Hf₂ZrRu₃Fe₃Si₃ (Imm2) | MACE-MPA-0 (machine-learned potential) | G_VRH 91.33 GPa | Young's modulus (Voigt–Reuss–Hill average) 238.4 GPa | largest normal-mode wavenumber at the simulation cell's Brillouin-zone center 295.1 cm⁻¹ | mixing energy relative to ZrRuFeSi and HfRuFeSi in the F4̄3m structure -0.734 meV per atom | Poisson's ratio (Hill) 0.305 | longitudinal sound velocity vl (polycrystalline) 5.723 km/s
AgCu2AsSe4 (Pmn21) | DFT (r2SCAN) | G_VRH 21.38 GPa | Young's modulus (Voigt–Reuss–Hill average) 57.43 GPa | Poisson's ratio (Hill) 0.343 | longitudinal sound velocity vl (polycrystalline) 3.962 km/s | isotropic aggregate VS 1.936 km/s | Debye characteristic temperature from elastic data 228.4 K
Zn3SeTe2 (I-4m2) | Stillinger-Weber (force field) | G_VRH 27.22 GPa | Young's modulus (Voigt–Reuss–Hill average) 71.87 GPa | elastic stiffness coefficient c11 108.9 GPa | elastic stiffness coefficient c12 42.86 GPa | elastic stiffness coefficient c13 51.52 GPa | elastic stiffness coefficient c33 90.74 GPa
ZrRuI₆ (P31m) | rVV10 | G_VRH 9.70 GPa | Young's modulus (Voigt–Reuss–Hill average) 24.49 GPa | elastic stiffness coefficient c11 27.60 GPa | elastic stiffness coefficient c12 7.90 GPa | elastic stiffness coefficient c13 10.02 GPa
LiFe2IO6 (R3) | DFT-PBEsol | G_VRH 23.34 GPa | Young's modulus (Voigt–Reuss–Hill average) 63.91 GPa | elastic stiffness coefficient c11 153.7 GPa | elastic stiffness coefficient c12 100.5 GPa | elastic stiffness coefficient c13 33.56 GPa
TaRuIrCo (Pmmm) | PET-OMat-S (machine-learned potential) | G_VRH 143.1 GPa | Young's modulus (Voigt–Reuss–Hill average) 363.7 GPa | Poisson's ratio (Hill) 0.271 | longitudinal sound velocity vl (polycrystalline) 5.376 km/s | isotropic aggregate VS 3.012 km/s | Debye characteristic temperature from elastic data 413.8 K
CdAt₂ (I4̄2d) | PET-MAD-S 1.6 (machine-learned potential) | G_VRH 4.28 GPa | Young's modulus (Voigt–Reuss–Hill average) 11.54 GPa | elastic stiffness coefficient c11 15.76 GPa | elastic stiffness coefficient c12 11.83 GPa | elastic stiffness coefficient c13 10.97 GPa | elastic stiffness coefficient c33 15.26 GPa
Cd₄Hg₂Se₂Te₃S (C2) | Stillinger-Weber (force field) | G_VRH 21.94 GPa | Young's modulus (Voigt–Reuss–Hill average) 57.19 GPa | largest normal-mode wavenumber at the simulation cell's Brillouin-zone center 330.2 cm⁻¹ | mixing energy relative to Cd₂HgSeTe₂ and Cd₂HgSeS₂ in the Imm2 structure 13.46 meV per atom | Poisson's ratio (Hill) 0.304 | longitudinal sound velocity vl (polycrystalline) 3.458 km/s